First-principles data

At the DFT (r2SCAN) level, Pt₃Pd₂Fe₄ (space group Fmm2) shows a theoretical density of 13.39 g/cm³.
According to DFT (r2SCAN), GaInRh₃S₂ (space group R-3m) has a theoretical density of 7.810 g/cm³, a mean NN distance of 2.394 angstrom, an a-axis lattice constant of 5.639 angstrom, a unit-cell edge length c of 12.91 angstrom, a mean interatomic distance between indium and its 6 nearest neighbouring atoms of 2.788 angstrom and a mean interatomic distance between gallium and its 6 nearest neighbouring atoms of 2.698 angstrom.
At the DFT (r2SCAN) level, Ag₃Nb₄ (space group P6/mmm) shows a theoretical density of 9.308 g/cm³, a mean NN distance of 2.656 angstrom, an a-axis lattice constant of 5.245 angstrom, a unit-cell edge length c of 5.206 angstrom and a mean interatomic distance between silver and its 12 nearest neighbouring atoms of 2.873 angstrom.
At the DFT (r2SCAN) level, Bi7Sb (space group R3m) shows a theoretical density of 9.063 g/cm³, a mean NN distance of 3.031 angstrom, an a-axis lattice constant of 9.015 angstrom, a unit-cell edge length c of 12.38 angstrom, a mean interatomic distance between bismuth and its 6 nearest neighbouring atoms of 3.341 angstrom and a mean interatomic distance between antimony and its 6 nearest neighbouring atoms of 3.342 angstrom.